Computed values

Within r²SCAN, Ca3Ni7Be2 (R-3m) is found to have a theoretical band gap of 0.0 eV. Within GGA-PBEsol, CaCo2O4 (P21/m, No. 11) is found to have a theoretical band gap of 0.9 eV. Within HSE, Ga2Al2SeS5 (Cm) is found to have a theoretical band gap of 2.5 eV. SiOS (P212121) was studied in HSE, where its theoretical band gap equals 5.6 eV.